DFT results

1. Ba<sub>4</sub>HfS<sub>6</sub> (space group R-3c, no. 167), temp. 600 K: r2SCAN+rVV10 phonon frequency below which 50% of the heat is carried for a grain size of 100 nm 41 cm⁻¹, phonon frequency below which 90% of the heat is carried for a grain size of 100 nm 104 cm⁻¹
2. CrV<sub>2</sub>S<sub>6</sub> (space group P2/c, no. 13), temp. 600 K: r2SCAN+rVV10 phonon frequency below which 50% of the heat is carried for a grain size of 100 nm 51 cm⁻¹, phonon frequency below which 90% of the heat is carried for a grain size of 100 nm 114 cm⁻¹
3. CsNa<sub>2</sub>Be<sub>6</sub>(BO<sub>3</sub>)<sub>5</sub> (space group C2, no. 5), temp. 300 K: r2SCAN phonon frequency below which 50% of the heat is carried for a grain size of 100 nm 342 cm⁻¹, phonon frequency below which 90% of the heat is carried for a grain size of 100 nm 602 cm⁻¹
4. half-Heusler ScNiSb, temp. 600 K: r2SCAN phonon frequency below which 50% of the heat is carried for a grain size of 100 nm 98 cm⁻¹, phonon frequency below which 90% of the heat is carried for a grain size of 100 nm 142 cm⁻¹
5. Cd2GeSiAs4 (space group I-4), at 600 K: r2SCAN+rVV10 phonon frequency below which 50% of the heat is carried for a grain size of 100 nm 43 cm⁻¹, phonon frequency below which 90% of the heat is carried for a grain size of 100 nm 117 cm⁻¹
6. NbPtGa (space group F-43m, no. 216), temp. 300 K: r2SCAN phonon frequency below which 50% of the heat is carried for a grain size of 100 nm 95 cm⁻¹, phonon frequency below which 90% of the heat is carried for a grain size of 100 nm 174 cm⁻¹
7. orthorhombic Eu<sub>2</sub>TiO<sub>5</sub>, temp. 600 K: r2SCAN phonon frequency below which 50% of the heat is carried for a grain size of 100 nm 66 cm⁻¹, phonon frequency below which 90% of the heat is carried for a grain size of 100 nm 290 cm⁻¹
8. In<sub>2</sub>Se<sub>3</sub> (space group I4<sub>1</sub>md, no. 109), temp. 300 K: r2SCAN+rVV10 phonon frequency below which 50% of the heat is carried for a grain size of 100 nm 28 cm⁻¹, phonon frequency below which 90% of the heat is carried for a grain size of 100 nm 116 cm⁻¹
9. ThOS (space group P4/nmm, no. 129), temp. 300 K: r2SCAN phonon frequency below which 50% of the heat is carried for a grain size of 100 nm 96 cm⁻¹, phonon frequency below which 90% of the heat is carried for a grain size of 100 nm 361 cm⁻¹
10. Pb<sub>2</sub>CdI<sub>6</sub> (space group P-31m, no. 162), temp. 300 K: r2SCAN+rVV10 phonon frequency below which 50% of the heat is carried for a grain size of 100 nm 22 cm⁻¹, phonon frequency below which 90% of the heat is carried for a grain size of 100 nm 53 cm⁻¹
11. RhGeTe<sub>3</sub> (space group R-3, no. 148), temp. 300 K: r2SCAN+rVV10 phonon frequency below which 50% of the heat is carried for a grain size of 100 nm 43 cm⁻¹, phonon frequency below which 90% of the heat is carried for a grain size of 100 nm 83 cm⁻¹
12. SnPO<sub>3</sub>F (space group P2<sub>1</sub>/c, no. 14), temp. 300 K: r2SCAN+rVV10 phonon frequency below which 50% of the heat is carried for a grain size of 100 nm 49 cm⁻¹, phonon frequency below which 90% of the heat is carried for a grain size of 100 nm 251 cm⁻¹
13. BaLu<sub>2</sub>O<sub>4</sub> (space group Pnma, no. 62), temp. 600 K: r2SCAN phonon frequency below which 50% of the heat is carried for a grain size of 100 nm 72 cm⁻¹, phonon frequency below which 90% of the heat is carried for a grain size of 100 nm 145 cm⁻¹
14. Mn<sub>5</sub>CrO<sub>12</sub> (space group C2/m, no. 12), temp. 600 K: r2SCAN+U+rVV10 phonon frequency below which 50% of the heat is carried for a grain size of 100 nm 172 cm⁻¹, phonon frequency below which 90% of the heat is carried for a grain size of 100 nm 356 cm⁻¹
15. MgZrSe<sub>3</sub> (space group P2<sub>1</sub>/m, no. 11), temp. 600 K: r2SCAN+rVV10 phonon frequency below which 50% of the heat is carried for a grain size of 100 nm 49 cm⁻¹, phonon frequency below which 90% of the heat is carried for a grain size of 100 nm 128 cm⁻¹
16. R-MnO<sub>2</sub>, temp. 600 K: r2SCAN+U phonon frequency below which 50% of the heat is carried for a grain size of 100 nm 162 cm⁻¹, phonon frequency below which 90% of the heat is carried for a grain size of 100 nm 339 cm⁻¹
17. ZnInGeAs<sub>3</sub> (space group Cm, no. 8), temp. 600 K: r2SCAN+rVV10 phonon frequency below which 50% of the heat is carried for a grain size of 100 nm 54 cm⁻¹, phonon frequency below which 90% of the heat is carried for a grain size of 100 nm 125 cm⁻¹
18. SrSi<sub>2</sub>O<sub>5</sub> (space group Cmce, no. 64), temp. 600 K: r2SCAN phonon frequency below which 50% of the heat is carried for a grain size of 100 nm 128 cm⁻¹, phonon frequency below which 90% of the heat is carried for a grain size of 100 nm 558 cm⁻¹
19. Pt2CrSe6 (space group C2/m), at 600 K: r2SCAN+rVV10 phonon frequency below which 50% of the heat is carried for a grain size of 100 nm 57 cm⁻¹, phonon frequency below which 90% of the heat is carried for a grain size of 100 nm 101 cm⁻¹
20. Mg<sub>2</sub>Al<sub>2</sub>Se<sub>3</sub>S<sub>2</sub> (space group P-3m1, no. 164), temp. 300 K: r2SCAN+rVV10 phonon frequency below which 50% of the heat is carried for a grain size of 100 nm 89 cm⁻¹, phonon frequency below which 90% of the heat is carried for a grain size of 100 nm 139 cm⁻¹
21. KV<sub>5</sub>Se<sub>8</sub> (space group Cm, no. 8), temp. 300 K: r2SCAN phonon frequency below which 50% of the heat is carried for a grain size of 100 nm 50 cm⁻¹, phonon frequency below which 90% of the heat is carried for a grain size of 100 nm 114 cm⁻¹
22. alpha-Cu<sub>2</sub>As<sub>2</sub>O<sub>7</sub>, temp. 300 K: r2SCAN phonon frequency below which 50% of the heat is carried for a grain size of 100 nm 70 cm⁻¹, phonon frequency below which 90% of the heat is carried for a grain size of 100 nm 270 cm⁻¹
23. HfTaMoO<sub>6</sub> (space group P-31c, no. 163), temp. 300 K: r2SCAN+U phonon frequency below which 50% of the heat is carried for a grain size of 100 nm 93 cm⁻¹, phonon frequency below which 90% of the heat is carried for a grain size of 100 nm 270 cm⁻¹
24. triclinic WO<sub>3</sub> (space group P-1, no. 2), temp. 300 K: r2SCAN phonon frequency below which 50% of the heat is carried for a grain size of 100 nm 88 cm⁻¹, phonon frequency below which 90% of the heat is carried for a grain size of 100 nm 342 cm⁻¹